Calculated properties

Task: estimate the PBEsol result for tetragonal strontium nitride (SrN₂) (I4/mmm).
Answer: DOS within ~0.2 eV of E_F 0.489 states/eV per atom, Fermi velocity averaged over the Fermi surface 5.354 10⁵ m/s, polycrystalline shear modulus in the Voigt-Reuss-Hill approximation 37.91 GPa, modulus of elasticity (Hill average) 98.07 GPa, elastic stiffness c11 108.1 GPa and elastic stiffness c12 69.05 GPa

Task: estimate the AM05 result for tetragonal Zr₂Ti₂GeSi (P4mm).
Answer: DOS within ~0.2 eV of E_F 0.855 states/eV per atom

Task: estimate the HSE06 result for tetragonal intermetallic TiVW (I4mm).
Answer: DOS within ~0.2 eV of E_F 1.076 states/eV per atom and Fermi velocity averaged over the Fermi surface 3.884 10⁵ m/s

Q: What does r2SCAN+SOC give for hexagonal intermetallic ZrAu₂Al (P6₃/mmc)?
A: The DOS within ~0.2 eV of E_F is 0.508 states/eV per atom.

Task: estimate the r2SCAN result for V5Co (P4/mmm).
Answer: DOS within ~0.2 eV of E_F 1.048 states/eV per atom

Q: What does PBEsol give for cubic cobalt silver carbide (Co₃AgC) (Pm3̄m)?
A: The DOS within ~0.2 eV of E_F is 1.451 states/eV per atom, the spin polarization around the Fermi energy is -68.18 %, the polycrystalline shear modulus in the Voigt-Reuss-Hill approximation is 97.83 GPa, the modulus of elasticity (Hill average) is 257.7 GPa, the elastic stiffness c11 is 405.1 GPa and the elastic stiffness c12 is 149.8 GPa.

Q: What does SCAN+rVV10 give for MgSrAu2Zn2 (P-3m1)?
A: The DOS within ~0.2 eV of E_F is 0.385 states/eV per atom.

Q: What does GAM give for trigonal Ti₂PtS₂Se₄ (P3m1)?
A: The DOS within ~0.2 eV of E_F is 0.299 states/eV per atom.

Q: What does vdW-DF3-opt1 give for Ge3S3SeTe2 (P31m) (on the lattice of Hf3S3SeTe2)?
A: The DOS within ~0.2 eV of E_F is 0.630 states/eV per atom.

Q: What does optB86b-vdW give for monoclinic barium nickel arsenide (BaNi₂As₂) (C2/m)?
A: The DOS within ~0.2 eV of E_F is 0.669 states/eV per atom.

Task: estimate the HSE06 result for cubic cadmium copper silicide (CdCuSi) (F4̄3m).
Answer: DOS within ~0.2 eV of E_F 0.289 states/eV per atom and Fermi velocity averaged over the Fermi surface 11.66 10⁵ m/s

Task: estimate the OFR2 result for tetragonal intermetallic Ir₂Au (I4/mmm).
Answer: DOS within ~0.2 eV of E_F 1.068 states/eV per atom and Fermi velocity averaged over the Fermi surface 3.766 10⁵ m/s

Task: estimate the TM result for VCu3 (Pm-3m) (on the lattice of VIr3).
Answer: DOS within ~0.2 eV of E_F 0.649 states/eV per atom, Fermi velocity averaged over the Fermi surface 3.523 10⁵ m/s, spin polarization around the Fermi energy -3.86 % and largest local magnetic moment (spin contribution) 2.225 μ_B

Task: estimate the r2SCAN result for tetragonal intermetallic TiCuAl₂ (I4̄m2).
Answer: DOS within ~0.2 eV of E_F 0.711 states/eV per atom, Fermi velocity averaged over the Fermi surface 4.037 10⁵ m/s, orientationally averaged unscreened plasma frequency 4.891 eV and direction-averaged ρλ 9.389 10⁻¹⁶ Ω m²

Task: estimate the PBEsol result for La2NCl (R-3m).
Answer: DOS within ~0.2 eV of E_F 0.320 states/eV per atom, Fermi velocity averaged over the Fermi surface 4.033 10⁵ m/s, polycrystalline shear modulus in the Voigt-Reuss-Hill approximation 41.40 GPa, modulus of elasticity (Hill average) 106.0 GPa, elastic stiffness c11 137.4 GPa and elastic stiffness c12 45.70 GPa

Task: estimate the PBEsol result for cubic intermetallic WRu₂Ga (Fm3̄m).
Answer: DOS within ~0.2 eV of E_F 1.278 states/eV per atom, Fermi velocity averaged over the Fermi surface 2.246 10⁵ m/s, orientationally averaged unscreened plasma frequency 3.905 eV and direction-averaged ρλ 8.473 10⁻¹⁶ Ω m²